Simulation summary

| Crystal | System | Theory | Remark | (-1/-2) charge transition level above the VBM of amorphous Si3N4 [eV] |
|---|---|---|---|---|
| As-for-Si substitution at an undercoordinated Si site (three Si–N back bonds, one dangling bond) near the interface in SiO2-capped Si3N4 | within non-crystalline Si3N4, 2.0 Å from interface no. 1 | r2SCAN | one site in one model; a metastable level in HSE06; the defect moves or rebonds away from this site; the same calculation in HSE06 missed its lab check | 2.45 |